DFT results

When tetragonal MnIrPt2 (P4/mmm) is calculated with GGA-PBEsol (remark: not the ground state), the density of states within about 0.4 eV of the Fermi level is 0.886 states/eV per atom, the spin polarisation near the Fermi level is 45.52 %, the largest spin moment on one atom is 3.336 μB, the magnetocrystalline anisotropy (positive for an easy axis) is 1.125 meV/atom, the magnetocrystalline anisotropy per volume (positive for an easy axis) is 12.76 MJ/m³ and the orbital moment of the most magnetic element is 0.110 μB.

We ran PET-OMat-S (machine-learned potential) on hexagonal Gd2Ni2SnGe (P-6m2) (1:1 superlattice) and found that its volume is 20.2 Å³/atom.

We ran PET-OMat-S (machine-learned potential) on V5Pt (Cmmm) and found that its elastic Debye temperature is 403.0 K.

We ran vdW-DF3-opt1 on MoAs (I41md) (remark: doubtful: it includes the strain energy of another functional's geometry) and found that its energy of formation is -0.19 eV/atom.

We ran PBEsol+DMFT on orthorhombic KRbTiCl5 (Pmmm) (1:1 superlattice) and found that its largest lasting moment of a d shell in the paramagnet is 0.989 μB and its largest instantaneous moment of a d shell is 1.405 μB.

We ran r2SCAN+rVV10 on a 2D sheet of MnSeTe (2L, parallel, top-layer Se over bottom-layer Mn) (remark: doubtful) and found that its work function is 4.82 eV.

We ran WC on monoclinic Zn2InGaP2O2 (Pm) (1:1 superlattice) and found that its density of states within about 0.4 eV of the Fermi level is 0.109 states/eV per atom.

When triclinic Ni2AlSiGe2 (P1) is calculated with PET-OMat-S (machine-learned potential), the volume is 14.2 Å³/atom.

We ran r²SCAN on orthorhombic Ba2Zn4Si3Ge (Amm2) and found that its energy of formation is -0.37 eV/atom.

We ran GGA-PBEsol on rhombohedral Ca2La2Zn2Al (R3m) (4:4 superlattice) and found that its density of states within about 0.4 eV of the Fermi level is 0.878 states/eV per atom.

We ran r²SCAN on PdCuTe2Se2 (P2/m) (1 + 1 superlattice) and found that its calculated band gap is 0.00 eV.

When tetragonal AgCuCdSnSe2S2 (P-4) (2:2 superlattice) is calculated with r²SCAN, the energy of formation is -0.45 eV/atom.

We ran MS1 on orthorhombic Tl2Al2P2SbAs (Pmm2) (1:1 superlattice) and found that its volume is 26.9 Å³/atom.

We ran vdW-DF2 on orthorhombic NbAg (Cmme) and found that its density of states within about 0.4 eV of the Fermi level is 0.689 states/eV per atom.

When orthorhombic Hf3GeN (Cmcm) is calculated with PET-OMat-S (machine-learned potential), the volume is 16.3 Å³/atom.

We ran MS-B86bl on rhombohedral PtZnO2 (R-3m) and found that its calculated band gap is 0.00 eV.

We ran r²SCAN on inverse Heusler Fe2CoSi and found that its density of states within about 0.4 eV of the Fermi level is 0.521 states/eV per atom, its spin polarisation near the Fermi level is -5.34 % and its largest spin moment on one atom is 2.780 μB.

When hexagonal TaIr3 (P6_3/mmc) is calculated with LAK (remark: doubtful: it includes the strain energy of another functional's geometry), the energy of formation is -0.76 eV/atom.

We ran r²SCAN on monoclinic Fe2Co2Ni3Pd3 (Pc) (2:2 superlattice) and found that its density of states within about 0.4 eV of the Fermi level is 0.858 states/eV per atom, its spin polarisation near the Fermi level is -70.67 % and its largest spin moment on one atom is 3.014 μB.

We ran GGA-PBEsol on tetragonal Fe2KSe2 (I4/mmm) and found that its volume is 19.8 Å³/atom.

We ran HSE on HfInN2 (P4/mmm) (3 + 3 superlattice) and found that its calculated band gap is 0.00 eV.

When orthorhombic LaWFe (Imma) is calculated with SevenNet-0 (machine-learned potential), the energy of formation is 0.16 eV/atom.

When Ag2AlFeCl6I2 (P1) (2 + 2 superlattice) is calculated with r²SCAN, the density is 3.349 g/cm³, the mean distance to the nearest neighbour is 2.308 Å, the lattice constant a is 5.848 Å, the lattice constant b is 6.010 Å, the lattice constant c is 21.73 Å and the mean distance from Fe to its 3 nearest neighbours is 2.205 Å.

We ran vdW-DF-cx on tetragonal AlGaSnBi2 (P4/nmm) (1:1 superlattice) and found that its volume is 26.8 Å³/atom.